Q: What does SCAN give for the (010) surface of BaS2 (C2/c) (4.7 Å film)?
A: The ionization potential is 5.48 eV.

Q: What does r2SCAN give for the (10-10) face of F6 Rh1 Zn1 (R-3) (7.2 Å slab)?
A: The ionization potential is 8.12 eV.